{"formula": "C15 ZrW2", "case": "(311) facet", "xc": "DFT (PBEsol)", "surface energy per unit area [J/m²]": 3.17}
{"formula": "tetragonal N1 Zr2", "sg": "No. 136", "case": "(310) facet", "xc": "DFT (r2SCAN)", "work function Φ [eV]": 3.75}
{"formula": "TlCl", "sg": "Cmcm", "case": "(010) surface", "xc": "r2SCAN+rVV10", "EA (semi-local DFT) [eV]": 2.85, "E_vac − E_VBM (semilocal DFT) [eV]": 5.44}
{"formula": "RhGeTe", "sg": "Pbca", "xc": "the study of doping limits (r2SCAN, against HSE06's band edges)", "n-type Fermi-level pinning position below the conduction band edge [eV]": -0.70, "p-type Fermi level limit above E_v [eV]": -0.13}